{"compound": "orthorhombic copper cadmium germanium sulfide", "method": "HSE", "magnetic moment per atom [μB per atom]": 0.00}
{"compound": "Y3InO6", "space_group": "R-3, #148", "system": "(11-23) surface", "method": "r²SCAN", "γ_surf [J/m^2]": 1.34}
{"compound": "Sc2BiS", "space_group": "Pnma, #62", "method": "r²SCAN", "calculated band gap [eV]": 0.00}
{"compound": "Na4MgGe2Se6", "space_group": "C2, #5", "method": "HSE", "calculated direct band gap [eV]": 2.86, "calculated band gap including spin-orbit coupling [eV]": 2.78, "experiment": "band gap = 2.53 eV"}
{"compound": "Mn3WO6", "space_group": "R-3, #148", "method": "r2SCAN+rVV10", "calculated band gap [eV]": 1.36}
{"compound": "CaPdSi", "space_group": "P21/c, #14", "method": "revTPSS", "V/N [Å³ per atom]": 19.1}
{"compound": "Ba6Ca7", "space_group": "R-3m, #166", "method": "GGA-PBEsol", "V/N [Å³ per atom]": 50.6}
{"compound": "Li5SbO5", "space_group": "C2/m, #12", "method": "an optimally tuned hybrid (PBE-based, with a spin-orbit correction)", "calculated difference between the minimum direct gap and the fundamental gap with the optimally tuned hybrid functional [eV]": 0.39}
{"compound": "Ce3Mn4Sn4", "space_group": "Immm", "method": "r²SCAN", "V/N [Å³ per atom]": 24.0}
{"compound": "ZrNb2C2", "space_group": "P-3m1, #164", "method": "r²SCAN", "V/N [Å³ per atom]": 13.8}
{"compound": "SbB3O6", "space_group": "C2, #5", "method": "r²SCAN", "magnetic moment per atom [μB per atom]": 0.00}
{"compound": "Zr6As2O", "space_group": "C2/m, #12", "system": "N_{i} center", "method": "r²SCAN", "binding energy of a single interstitial N atom [eV]": 4.15, "change in cell volume induced by one extra nitrogen atom [Å^3]": 0.3, "change in the cell's net magnetic moment due to a single nitrogen interstitial [μ_B]": 0.00}
{"compound": "MnCo3Ge2", "space_group": "P-3m1, #164", "method": "r²SCAN", "RMS Fermi velocity vF,rms [10⁵ m/s]": 5.53, "ωp,a [eV]": 4.74, "plasma frequency ωp along b [eV]": 4.74, "ωp,c [eV]": 3.98}
{"compound": "Hf5ZrN6", "space_group": "P63/mcm, #193", "method": "r²SCAN", "D_calc [g/cm^3]": 12.63, "energy above the convex hull of competing phases [meV per atom]": 20, "crystal binding energy relative to isolated atoms [eV atom⁻¹]": 7.43, "electronic DOS g(EF) [per eV per atom]": 0.13}
{"compound": "Na6ZnZr3Si2O8(PO4)4", "space_group": "P1, #1", "method": "G0W0@r2SCAN, before the exciton", "calculated G₀W₀ quasiparticle gap (excitonic effects neglected) [eV]": 7.66}
{"compound": "InSbO3", "space_group": "R-3, #148", "method": "vdW-DF-cx", "V/N [Å³ per atom]": 17.4}